First-principles data

| Compound | Space group | Functional | Result |
|---|---|---|---|
| monoclinic Li₁₆FeTi₆NbSi₈O₄₁ | Pm, #6 | HSE06 | theoretical band gap 3.34 eV |
| As3F | P-3 | r²SCAN+rVV10 | total magnetic moment per atom 0.00 Bohr magnetons per atom |
| triclinic Gd₁₆O₂₃ | P1, #1 | r2SCAN | atomic volume 16.2 Å3/atom |
| trigonal Os₃MnLi | P-3m1, #164 | r2SCAN | maximum local magnetic moment 3.74 μB; saturation magnetisation μ_0M_s 0.00 T; absolute DOS spin polarization at EF 0.00 %; energy by which FM order is favored over the best competing order -206 meV per magnetic atom |